Computed values

compound	case	functional	remark	result
Si0.5Ge0.5(100), with OH on each dimer's Si and H on its Ge, on alternate sides of the row	reaction Ge-H* + aniline → Ge-NHPh* + H2, 1.22 nm² cell	optB88-vdW//r2SCAN+rVV10	r2SCAN+rVV10 missed its lab check on barriers; one random arrangement of the alloy	activation barrier (from the adsorbed state) 1.69 eV; transition-state energy (relative to the separated reactants) 0.83 eV
hydrogen-covered (000-1) face of 4H-SiC with bilayer-high surface steps	reaction Cl(g) + H* → HCl(g) (abstraction by a radical) at a surface Si atom at a step's edge, 2.62 nm² cell	r2SCAN+rVV10	this method missed its lab check on barriers; a barrierless path may exist; a carrier lies partly on the slab's underside; no saddle was found; the surface has already gained unpaired spins	activation barrier (from the adsorbed state) 0.53 eV
Al2SiO5 glass	reaction Si-O + H2O → Si-OH + H-O of one molecule with one Si-O bond, at one 1.6 Å bond picked as typical, with the attacked Si bonded to 4 O, and the leaving O to 2 Si at an angle of 137° to the bond	r2SCAN+rVV10	barely checked against measurements; a learned potential made the glass; other bonds change too; probably about 0.2 eV too low, to judge by coupled cluster on molecules; the search is unsure in glasses with a metal; includes the molecule's move from another atom, where it may react more easily; the attacked bond doesn't fully break; a higher saddle may lie on the way	activation barrier (from the molecule's lowest state beside the bond) 2.23 eV
amorphous SiO2 with 4.1 OH per nm²	reaction O-H* + SiH2(NEt2)2 → O-SiH(NEt2)2* + H2 (SiH2(NEt2)2 = bis(diethylamino)silane), 1.45 nm² cell	HSE06-D3(BJ)//r2SCAN+rVV10	r2SCAN+rVV10 missed its lab check on barriers; one patch of a glass that a learned potential made; the adsorbed and transition states count from slightly different forms of the surface; the slab has a lower form	activation barrier (from the adsorbed state) 1.42 eV
GaAs(110), with one OH on each top Ga and one H on each top As	etch step *Ga + *AsH2 + HCl(g) → *Ga-Cl + AsH3(g) (HCl turning AsH2 into AsH3; once the site has reacted with 1 HCl), 1.35 nm² cell	r2SCAN+rVV10	not checked against measurements; a barrierless path may exist; a higher saddle may lie on the way; a lower path may exist; a surface atom is also pulled from its site; other bonds change too; the saddle covers only a later part of the step; the surface is metastable, as it has a lower form	activation barrier (from the adsorbed state) 0.70 eV
pristine Mo(110)	reaction [C4H9S]* + Mo(C6H6)2 → [C4H9S]Mo(C6H6)* + C6H6 at a full inhibitor layer of butanethiol (bound by BuSH → C4H9S* + ½ H2; 5.9 per nm²), less one molecule per cell,, 1.54 nm² cell	rev-vdW-DF2//r2SCAN+rVV10	not checked against measurements; from a constrained structure, not a true saddle; its electronic state is in doubt	activation barrier (from the adsorbed state) 5.59 eV
4H-SiC(0001) slab with every top-layer silicon atom terminated by one hydrogen atom	reaction Mo(CO)6 → Mo(CO)5* + CO, 0.98 nm² cell	rev-vdW-DF2//r2SCAN+rVV10	r2SCAN+rVV10 missed its lab check on barriers; on the hexagonally stacked one of this polytype's two terraces; the saddle may be that of another motion	activation barrier (from the adsorbed state) 1.58 eV; transition-state energy (relative to the separated reactants) 1.32 eV
α-AlF3(01-12) with one extra AlF3 formula unit	ligand transfer F* + SiCl2(CH3)2 → Cl* + SiFCl(CH3)2, which hands Cl to the added Al atom (originally bonded to 5 F), 1.92 nm² cell	RPBE//r2SCAN+rVV10	r2SCAN+rVV10 missed its lab check on barriers; the barrier may be largely the molecule's release from another site	activation barrier (from the adsorbed state) 1.05 eV; transition-state energy (relative to the separated reactants) 1.29 eV; reverse barrier (from the adsorbed products) 1.68 eV; overall barrier (largest rise from any state to a later one, desorption included) 1.29 eV